Simulation summary

With LC-ωPBE-D3(BJ)/SMD//B3LYP-D4, we obtain for the aqueous-phase reaction between HF and Si(GeH3)2(OSiH3)2 forming SiF(GeH3)(OSiH3)2 and GeH4 (solutes in molecular (undissociated) form, 1 M in pure water, implicit solvation only) (remark: checked against only a few measurements; the continuum hydrates HF too weakly) a Gibbs energy of reaction at 25 °C of -134.3 kJ/mol.

With LC-ωPBE-D3(BJ)/SMD//B3LYP-D4, we obtain for the aqueous reaction HF + Zr(OH)3(NH2) → NH3 + ZrF(OH)3 (undissociated molecules at 1 mol/L in pure water, no explicit solvent) (remark: checked against only a few measurements; the continuum hydrates HF too weakly) a Gibbs energy of reaction at 25 °C of -122.5 kJ/mol.

With DLPNO-CCSD(T)/CBS//B3LYP-D4 plus ωB97M-V/SMD solvation, we obtain for the aqueous reaction H3PO4 + SiF(OH)2(NHSiH3) → SiH3(NH2) + SiF(OH)2(OP(O)(OH)2) (undissociated molecules at 1 mol/L in pure water, no explicit solvent) (remark: checked against only a few measurements) a Gibbs energy of reaction at 25 °C of -23.2 kJ/mol.

Calculations on the aqueous reaction H3PO4 + Y(OH)2(OSi(OH)3)(H2O) → Y(OH)2(OP(O)(OH)2)(H2O) + Si(OH)4 (undissociated molecules at 1 mol/L in pure water, no explicit solvent) with LC-ωPBE-D3(BJ)/SMD//B3LYP-D4 (remark: checked against only a few measurements) yield a Gibbs energy of reaction at 25 °C of -57.2 kJ/mol.

Calculations on the aqueous reaction H2O + Sc(OH)2(OScF2(H2O))(H2O) → ScF2(OH)(H2O) + Sc(OH)3(H2O) (undissociated molecules at 1 mol/L in pure water, no explicit solvent) with ωB97M-V/C-PCM//B3LYP-D4 (remark: checked against only a few measurements) yield a Gibbs energy of reaction at 25 °C of 37.4 kJ/mol.

With LC-ωPBE-D3(BJ)/SMD//B3LYP-D4, we obtain for the aqueous reaction NH2OH + Si(OH)2(GeH3)2 → Si(OH)2(GeH3)(ONH2) + GeH4 (undissociated molecules at 1 mol/L in pure water, no explicit solvent) (remark: checked against only a few measurements) a Gibbs energy of reaction at 25 °C of -86.6 kJ/mol.

Calculations on the aqueous-phase reaction between H2O2 and GeH2(GeH3)2 forming GeH2(OOH)(GeH3) and GeH4 (solutes in molecular (undissociated) form, 1 M in pure water, implicit solvation only) with DLPNO-CCSD(T)/CBS//B3LYP-D4 plus ωB97M-V/SMD solvation (remark: checked against only a few measurements) yield a Gibbs energy of reaction at 25 °C of 19.1 kJ/mol.

With ωB97M-V/SMD//B3LYP-D4, we obtain for H3PO4 + SiCl(OSiH3)3 = SiCl(OSiH3)2(OP(O)(OH)2) + SiH3(OH) (aqueous, forward reaction) (solutes in molecular (undissociated) form, 1 M in pure water, implicit solvation only) (remark: checked against only a few measurements) a Gibbs energy of reaction at 25 °C of 20.8 kJ/mol and an electronic energy of reaction of 7.4 kJ/mol.

Calculations on the aqueous reaction H2O + P(O)(OH)2(OB(OH)2) → H3PO4 + B(OH)3 (undissociated molecules at 1 mol/L in pure water, no explicit solvent) with r2SCAN-D4/SMD//B3LYP-D4 (remark: checked against only a few measurements) yield a Gibbs energy of reaction at 25 °C of -18.6 kJ/mol.

Calculations on the aqueous reaction H3PO4 + [Si(O)(OH)2(OSiH3)]⁻ → [Si(O)(OH)2(OP(O)(OH)2)]⁻ + SiH3(OH) (solutes in molecular (undissociated) form, 1 M in pure water, implicit solvation only) with LC-ωPBE-D3(BJ)/SMD//B3LYP-D4 (remark: checked against only a few measurements) yield a Gibbs energy of reaction at 25 °C of -75.2 kJ/mol.

With r2SCAN-D4/SMD//B3LYP-D4, we obtain for the aqueous-phase reaction between H2O and Si(OH)2(OSiH3)2 forming SiH3(OH) and Si(OH)3(OSiH3) (solutes in molecular (undissociated) form, 1 M in pure water, implicit solvation only) (remark: checked against only a few measurements) a Gibbs energy of reaction at 25 °C of 5.2 kJ/mol.

With DLPNO-CCSD(T)/CBS//B3LYP-D4 plus ωB97M-V/SMD solvation, we obtain for the aqueous reaction HF + SiH(OH)(SiH3)(SnH3) → SiF(OH)(SiH3)(SnH3) + H2 (undissociated molecules at 1 mol/L in pure water, no explicit solvent) (remark: checked against only a few measurements; the continuum hydrates HF too weakly) a Gibbs energy of reaction at 25 °C of -104.6 kJ/mol.